PET-MAD-S 1.6 (machine-learned potential) predicts that a neutral vacancy on the Sc sublattice in Sc2HfS4 in Cmmm (28-site supercell, all Δμ = 0 relative to the elemental phases) has an E_form of 2.16 eV.
DD-RSH-CAM predicts that Mg substituting for Ga (site 1 of 2) in In3GaO6 in R-3 (1 in 4) has a calculated ε(lowest unoccupied) − ε(highest occupied) of 0.000 eV, a M_tot per cell of 1 μB and a largest local spin magnetic moment μ_spin of 0.075 μB.
PBEsol predicts that a thin film exposing the (110) face of MnFeAl2 (≈8 Å thick, Al → In substitution at the outermost Al sites) has a calculated bandgap energy of 0.00 eV.
PBEsol gives Ta4Nb3VW4Mo4 in Amm2 a ΔEf of -0.11 eV per atom.